Computed values

[r2SCAN meta-GGA] triclinic TlV2Cl8 (space group #2) (remark: the magnetic order is undecided): net spin moment = 0.27 Bohr magnetons per atom
[HSEsol] rhombohedral CsErSe2 (space group #166) (remark: 4f moments left out): net spin moment = 0.00 Bohr magnetons per atom
[r2SCAN meta-GGA] tetragonal CuHg3Se4 (space group #121): net spin moment = 0.00 Bohr magnetons per atom
[r2SCAN meta-GGA] tetragonal FeGa2Se4 (space group #111): net spin moment = 0.00 Bohr magnetons per atom